First-principles data

hexagonal Nb3AlC2 (space group No. 194) by r2SCAN => modulus of rigidity 149 GPa, modulus of elasticity 362 GPa
cubic LiHf2Re (space group No. 225) by r2SCAN => modulus of rigidity 44 GPa, modulus of elasticity 121 GPa
tetragonal Zr5CrSb2 (space group No. 140) by r2SCAN => modulus of rigidity 56 GPa, modulus of elasticity 144 GPa
hexagonal NdVGe3 (space group No. 194) by r2SCAN => modulus of rigidity 65 GPa, modulus of elasticity 159 GPa
CdI2-type titanium ditelluride by r²SCAN+rVV10 => modulus of rigidity 20 GPa, modulus of elasticity 50 GPa
tetragonal ordered Zr4.5Ti0.5In (space group No. 123) by r2SCAN => modulus of rigidity 49 GPa, modulus of elasticity 125 GPa
tetragonal LiBaN (space group No. 131) by r2SCAN => modulus of rigidity 18 GPa, modulus of elasticity 48 GPa
hexagonal La3Pd3Cu2 (space group No. 189) by r2SCAN => modulus of rigidity 29 GPa, modulus of elasticity 78 GPa
monoclinic BaCu10P4 (space group No. 12) by PBEsol => modulus of rigidity 43 GPa, modulus of elasticity 116 GPa
tetragonal Zr6CN2 (space group No. 136) by r2SCAN => modulus of rigidity 99 GPa, modulus of elasticity 251 GPa
Ba8Zn7Pd(CO3)8F16 (space group P-6) by r2SCAN => modulus of rigidity 33 GPa, modulus of elasticity 87 GPa
orthorhombic La4Ni3Ir (space group No. 25) by r2SCAN => modulus of rigidity 15 GPa, modulus of elasticity 42 GPa
rhombohedral BaThN2 (space group No. 166) by r²SCAN+rVV10 => modulus of rigidity 59 GPa, modulus of elasticity 152 GPa
monoclinic Pd8Au2Al (space group No. 12) by r2SCAN => modulus of rigidity 44 GPa, modulus of elasticity 122 GPa
Co3Pd (space group P63/mmc) by r2SCAN => modulus of rigidity 79 GPa, modulus of elasticity 209 GPa
tetragonal ZrIn (space group No. 123) by r²SCAN+rVV10 => modulus of rigidity 57 GPa, modulus of elasticity 145 GPa
calcite-type indium orthoborate by r²SCAN+rVV10 => modulus of rigidity 78 GPa, modulus of elasticity 205 GPa
Ta2WRu (space group Fm-3m) by r2SCAN => modulus of rigidity 128 GPa, modulus of elasticity 332 GPa
triclinic Ag8Hg8MnSb7Se16 (space group No. 1) by r²SCAN+rVV10 => modulus of rigidity 6 GPa, modulus of elasticity 17 GPa
orthorhombic GdPtIn2 (space group No. 63) by r2SCAN => modulus of rigidity 40 GPa, modulus of elasticity 106 GPa
rhombohedral ZnInAlO4 (space group No. 160) by r2SCAN => modulus of rigidity 69 GPa, modulus of elasticity 185 GPa
tetragonal ordered Hf0.75Zr0.25O2 (space group No. 121) by r2SCAN => modulus of rigidity 63 GPa, modulus of elasticity 171 GPa
tetragonal MgSnSb2 (space group No. 122) by r2SCAN => modulus of rigidity 19 GPa, modulus of elasticity 48 GPa
tetragonal TlCu2Te2 (space group No. 139) by r²SCAN+rVV10 => modulus of rigidity 16 GPa, modulus of elasticity 43 GPa